Task: estimate the r2SCAN on HSE06 geometries result for Nb on Hf's site next to S on O's site in monoclinic HfO2 in P21/c (charge 0, spin 1/2, on the O site with 3 Hf at a mean 2.08 Å, about C1 symmetry, nucleus: O with 1 Nb at 2.11 Å and 3 Hf at 2.15 to 2.24 Å, 2.11 Å from the atom with the most spin, the lower in isotropic coupling's size of 2 such).
Answer: ¹⁷O quadrupolar coupling constant C_Q 1.04 MHz and spin-up minus spin-down electron count in the atom's Voronoi cell 0.022 electrons

Q: What does r2SCAN on HSE06 geometries give for Fe on Ga's site next to Li on Ga's site in beta-Ga2O3 in C2/m (charge -1, spin 2, on the Ga site with 4 O at a mean 1.84 Å and the Ga site with 6 O at a mean 2.00 Å, about C1 symmetry, nucleus: O with 2 Ga at 1.84 to 1.85 Å and 1 Fe at 1.93 Å, 1.93 Å from the atom with the most spin)?
A: The ¹⁷O quadrupolar coupling constant C_Q is 6.29 MHz and the spin-up minus spin-down electron count in the atom's Voronoi cell is 0.092 electrons.

Q: What does r2SCAN on HSE06 geometries give for a germanium–calcium defect pair (Ge_Al–Ca_Al) in sapphire (Al2O3) (charge +1, spin 1/2, about C1 symmetry, nucleus: O with 4 Al at 1.87 to 2.18 Å and 1 O at 2.12 Å, with the most spin)?
A: The ¹⁷O quadrupolar coupling constant C_Q is -7.31 MHz and the spin-up minus spin-down electron count in the atom's Voronoi cell is 0.446 electrons.

Q: What does PBEsol on HSE06 geometries give for N on O's site next to N on O's site in HfZrO4 in Pc (polar orthorhombic phase, Hf and Zr in alternate (001) planes, charge -1, spin 1/2, on the O site with 2 Hf and 1 Zr at a mean 2.11 Å and the O site with 2 Hf and 2 Zr at a mean 2.19 Å, about C1 symmetry, nucleus: O with 2 Zr at 2.02 to 2.22 Å and 1 Hf at 2.11 Å, 2.86 Å from the atom with the most spin) (remark: this charge is never the stable one; the sign means little, as η is near 1)?
A: The ¹⁷O quadrupolar coupling constant C_Q is 1.45 MHz.

Q: What does r2SCAN on HSE06 geometries give for a titanium–carbon defect pair (Ti_Zr–C_O) in m-ZrO2 (charge -1, spin 1/2, on the O site with 4 Zr at a mean 2.21 Å, about C1 symmetry, nucleus: O with 1 Ti at 2.02 Å and 2 Zr at 2.06 to 2.13 Å, 2.74 Å from the atom with the most spin) (remark: this charge is never the stable one)?
A: The ¹⁷O quadrupolar coupling constant C_Q is -1.17 MHz and the spin-up minus spin-down electron count in the atom's Voronoi cell is 0.015 electrons.

Task: estimate the r2SCAN on HSE06 geometries result for F on O's site next to N on O's site in HfSiO4 in I41/amd (charge +1, spin 1/2, about Cs symmetry, nucleus: O with 1 Si at 1.62 Å and 2 Hf at 2.12 to 2.27 Å, 2.85 Å from the atom with the most spin, mean of 2 alike).
Answer: ¹⁷O quadrupolar coupling constant C_Q -2.66 MHz and spin-up minus spin-down electron count in the atom's Voronoi cell 0.014 electrons

Q: What does DD-PBE0 on HSE06 geometries give for a nitrogen–lithium defect pair (N_O–Li_Mg) in periclase (MgO) (charge 0, spin 1, about C2v symmetry, nucleus: O with 6 Mg at 2.09 to 2.13 Å, 2.96 Å from the atom with the most spin, mean of 4 alike) (remark: the sign means little, as η is near 1)?
A: The ¹⁷O quadrupolar coupling constant C_Q is -0.49 MHz.